Simulation summary

PBEsol gives CsSnP (space group R3m) a C13 of 16.38 GPa, a C33 of 49.67 GPa, a C44 of 18.28 GPa, a Poisson's ratio ν_H in the Hill approximation of 0.245, a polycrystalline longitudinal sound velocity of 3.320 km/s and a speed of sound (shear waves, polycrystal) of 1.930 km/s.

PBEsol predicts that Cs4HgP2 (space group R-3m) has a C13 of 7.05 GPa, a C33 of 32.47 GPa, a C44 of 4.70 GPa, a Poisson's ratio ν_H in the Hill approximation of 0.303, a polycrystalline longitudinal sound velocity of 2.295 km/s and a speed of sound (shear waves, polycrystal) of 1.221 km/s.

PBEsol predicts that La2O2Te (space group P-3m1) has a C13 of 60.57 GPa, a C33 of 163.2 GPa, a C44 of 57.71 GPa, a Poisson's ratio ν_H in the Hill approximation of 0.278, a polycrystalline longitudinal sound velocity of 4.771 km/s and a speed of sound (shear waves, polycrystal) of 2.645 km/s.

PBEsol gives Ga3BP4 (space group P-4m2) a C13 of 67.87 GPa, a C33 of 174.2 GPa, a C44 of 76.78 GPa, a Poisson's ratio ν_H in the Hill approximation of 0.238, an empirical-model Hv of 9.531 GPa and a polycrystalline longitudinal sound velocity of 6.754 km/s.

HSE06 predicts that Cs2CaH2F2 (space group I4/mmm) has a C13 of 9.33 GPa, a C33 of 30.11 GPa, a C44 of 8.60 GPa, a Poisson's ratio ν_H in the Hill approximation of 0.250, a polycrystalline longitudinal sound velocity of 3.398 km/s and a speed of sound (shear waves, polycrystal) of 1.961 km/s.

r2SCAN gives Cd6BeS7 (space group R3m) a C13 of 46.82 GPa, a C33 of 115.0 GPa, a C44 of 15.01 GPa, a Poisson's ratio ν_H in the Hill approximation of 0.410, a polycrystalline longitudinal sound velocity of 4.167 km/s and a speed of sound (shear waves, polycrystal) of 1.630 km/s.

PBEsol gives ScPd2Ag (space group P4/mmm) a C13 of 126.2 GPa, a C33 of 213.6 GPa, a C44 of 75.50 GPa, a Poisson's ratio ν_H in the Hill approximation of 0.322, a polycrystalline longitudinal sound velocity of 4.931 km/s and a speed of sound (shear waves, polycrystal) of 2.529 km/s.

PBEsol predicts that Ti2WPd (space group P4/mmm) has a C13 of 131.5 GPa, a C33 of 286.3 GPa, a C44 of 69.01 GPa, an unscreened plasma energy averaged over polarisation directions of 4.577 eV, an intraband plasma energy for polarisation parallel to the basal plane of 4.978 eV and an ω_p ∥ c of 3.645 eV.

PBEsol gives Cu2GaBS4 (space group I-4) a C13 of 84.43 GPa, a C33 of 149.7 GPa, a C44 of 63.78 GPa, a Poisson's ratio ν_H in the Hill approximation of 0.298, a polycrystalline longitudinal sound velocity of 6.237 km/s and a speed of sound (shear waves, polycrystal) of 3.346 km/s.

vdW-DF-C09 gives NaAuF6 (space group R-3) a C13 of 21.55 GPa, a C33 of 82.20 GPa, a C44 of 18.12 GPa, a Poisson's ratio ν_H in the Hill approximation of 0.283, a polycrystalline longitudinal sound velocity of 3.145 km/s and a speed of sound (shear waves, polycrystal) of 1.729 km/s.

HSE06 gives HfIn2Ga (space group I-4m2) a C13 of 49.88 GPa, a C33 of 156.5 GPa, a C44 of 48.87 GPa, a Poisson's ratio ν_H in the Hill approximation of 0.266, a polycrystalline longitudinal sound velocity of 4.040 km/s and a speed of sound (shear waves, polycrystal) of 2.280 km/s.

PBEsol predicts that Na2BaSiS4 (space group I-42m) has a C13 of 21.69 GPa, a C33 of 56.69 GPa, a C44 of 14.68 GPa, a Poisson's ratio ν_H in the Hill approximation of 0.372, a polycrystalline longitudinal sound velocity of 4.096 km/s and a speed of sound (shear waves, polycrystal) of 1.851 km/s.

PBEsol predicts that ScAgSi (space group P-6m2) has a C13 of 70.36 GPa, a C33 of 135.2 GPa, a C44 of 67.58 GPa, an unscreened plasma energy averaged over polarisation directions of 4.569 eV, an intraband plasma energy for polarisation parallel to the basal plane of 3.947 eV and an ω_p ∥ c of 5.608 eV.

PBEsol gives MoNiCu (space group I4mm) a C13 of 175.6 GPa, a C33 of 290.4 GPa, a C44 of 145.6 GPa, a Poisson's ratio ν_H in the Hill approximation of 0.308, a polycrystalline longitudinal sound velocity of 6.010 km/s and a speed of sound (shear waves, polycrystal) of 3.163 km/s.

HSE06+D3(BJ) predicts that Au2BrI (space group P42cm) (remark: doubtful: it relaxed to a cell whose proportions differ from the given one's by over 8%) has a C13 of 17.38 GPa, a C33 of 28.08 GPa, a C44 of 8.14 GPa and a Poisson's ratio ν_H in the Hill approximation of 0.350.

GFN1-xTB (tight binding) gives B3GaN4 (space group P3m1) a C13 of 116.7 GPa, a C33 of 604.9 GPa, a C44 of 163.6 GPa, a Poisson's ratio ν_H in the Hill approximation of 0.210, an empirical-model Hv of 29.43 GPa and a polycrystalline longitudinal sound velocity of 10.85 km/s.